{"formula": "Ba2Pd6GeB", "sg": "R-3m, no. 166", "xc": "DFT-r2SCAN", "bare intraband plasma frequency ħω_p [eV]": 2.85, "lowest bare plasma energy over all polarisations [eV]": 2.59, "position of the lowest plasmon resonance [eV]": 11.24, "solar-weighted absorptance of an optically thick sample [%]": 47, "daylight transmittance of a 10 nm film [%]": 29, "width of the hyperbolic region [eV]": 0.00}
{"formula": "CaCuSi2", "sg": "P21/m", "xc": "DFT-r2SCAN", "bare intraband plasma frequency ħω_p [eV]": 3.66, "lowest bare plasma energy over all polarisations [eV]": 1.73, "position of the lowest plasmon resonance [eV]": 14.96, "solar-weighted absorptance of an optically thick sample [%]": 50, "daylight transmittance of a 10 nm film [%]": 27, "width of the hyperbolic region [eV]": 0.28}
{"formula": "niobium nickel boride (NbNi2B4)", "sg": "Immm, no. 71", "xc": "DFT-r2SCAN", "bare intraband plasma frequency ħω_p [eV]": 4.16, "lowest bare plasma energy over all polarisations [eV]": 2.77, "position of the lowest plasmon resonance [eV]": 23.22, "solar-weighted absorptance of an optically thick sample [%]": 47, "daylight transmittance of a 10 nm film [%]": 24, "width of the hyperbolic region [eV]": 0.00}
{"formula": "Ta5Nb6Au intermetallic", "sg": "Immm, no. 71", "xc": "DFT-r2SCAN", "bare intraband plasma frequency ħω_p [eV]": 5.11, "lowest bare plasma energy over all polarisations [eV]": 4.41, "position of the lowest plasmon resonance [eV]": 13.90, "plasmonic figure of merit −ε′/ε″ at 633 nm": 0.34, "solar-weighted absorptance of an optically thick sample [%]": 32, "daylight transmittance of a 10 nm film [%]": 21}
{"formula": "KMo3Se3", "sg": "P63/m", "xc": "DFT-r2SCAN", "bare intraband plasma frequency ħω_p [eV]": 1.74, "lowest bare plasma energy over all polarisations [eV]": 0.04, "position of the lowest plasmon resonance [eV]": 0.79, "onset of interband transitions [eV]": 1.94, "width of the transparent region above the plasmon frequency [eV]": 1.14, "solar-weighted absorptance of an optically thick sample [%]": 65}
{"formula": "MgHf2Pt2", "sg": "P4/mbm", "xc": "DFT-r2SCAN", "bare intraband plasma frequency ħω_p [eV]": 3.92, "lowest bare plasma energy over all polarisations [eV]": 3.20, "position of the lowest plasmon resonance [eV]": 14.55, "plasmonic figure of merit −ε′/ε″ at 633 nm": 0.05, "solar-weighted absorptance of an optically thick sample [%]": 41, "daylight transmittance of a 10 nm film [%]": 29}
{"formula": "platinum zinc bismuth phosphide (Pt7ZnBi2P2)", "sg": "I4/mmm, no. 139", "xc": "DFT-r2SCAN", "bare intraband plasma frequency ħω_p [eV]": 4.39, "lowest bare plasma energy over all polarisations [eV]": 3.16, "position of the lowest plasmon resonance [eV]": 16.30, "plasmonic figure of merit −ε′/ε″ at 633 nm": 0.33, "solar-weighted absorptance of an optically thick sample [%]": 35, "daylight transmittance of a 10 nm film [%]": 17}
{"formula": "barium copper tin arsenide (BaCuSnAs2)", "sg": "C2/m, no. 12", "xc": "r2SCAN+rVV10", "bare intraband plasma frequency ħω_p [eV]": 2.38, "lowest bare plasma energy over all polarisations [eV]": 1.85, "position of the lowest plasmon resonance [eV]": 12.70, "solar-weighted absorptance of an optically thick sample [%]": 59, "daylight transmittance of a 10 nm film [%]": 30, "width of the hyperbolic region [eV]": 0.00}
{"formula": "ScHfRuRh intermetallic", "sg": "P4mm, no. 99", "xc": "DFT-r2SCAN", "bare intraband plasma frequency ħω_p [eV]": 3.69, "lowest bare plasma energy over all polarisations [eV]": 3.22, "position of the lowest plasmon resonance [eV]": 12.52, "plasmonic figure of merit −ε′/ε″ at 633 nm": 0.13, "solar-weighted absorptance of an optically thick sample [%]": 45, "daylight transmittance of a 10 nm film [%]": 33}
{"formula": "Nb4Ru", "sg": "C2/m", "xc": "DFT-r2SCAN", "bare intraband plasma frequency ħω_p [eV]": 5.93, "lowest bare plasma energy over all polarisations [eV]": 5.37, "position of the lowest plasmon resonance [eV]": 10.77, "plasmonic figure of merit −ε′/ε″ at 633 nm": 0.35, "solar-weighted absorptance of an optically thick sample [%]": 30, "daylight transmittance of a 10 nm film [%]": 16}
{"formula": "CaCuSn4 intermetallic", "sg": "Cmcm, no. 63", "xc": "DFT-r2SCAN", "bare intraband plasma frequency ħω_p [eV]": 5.76, "lowest bare plasma energy over all polarisations [eV]": 3.15, "position of the lowest plasmon resonance [eV]": 13.11, "plasmonic figure of merit −ε′/ε″ at 633 nm": 0.51, "solar-weighted absorptance of an optically thick sample [%]": 28, "daylight transmittance of a 10 nm film [%]": 17}
{"formula": "Mg2WPt9 intermetallic", "sg": "P4/mmm, no. 123", "xc": "DFT-r2SCAN", "bare intraband plasma frequency ħω_p [eV]": 3.40, "lowest bare plasma energy over all polarisations [eV]": 2.42, "plasmonic figure of merit −ε′/ε″ at 633 nm": 0.16, "solar-weighted absorptance of an optically thick sample [%]": 36, "daylight transmittance of a 10 nm film [%]": 13, "width of the hyperbolic region [eV]": 0.00}